At the DFT-r2SCAN level, the (001) face of La2N2Se [C2/c, no. 15] (a half layer of Se termination above La) shows an empty surface states below conduction bottom of 0.59 eV and a tensile surface stress averaged over directions of 0.6 N/m.
At the DFT-r2SCAN level, the (101) face of La10S19 [P4_2/n, no. 86] (S (out of LaS) termination above a half layer of S, La (out of LaS) and LaS, from the bulk band edges) shows an ionization potential of 4.92 eV.
At the DFT-HSE06 level, H in an interstitial position in La2S3 [Pnma, no. 62] shows a transition level above valence band (+1/-1) of 1.48 eV and a transition level below conduction band (+1/-1) of 0.25 eV.
According to r²SCAN with HSE06 band edges, a Li interstitial in Li2PdO2 [Immm, no. 71] (under the most favorable growth conditions for the defect) (remark: further charges may be stable) has a formation energy with Fermi level in mid gap of 1.71 eV.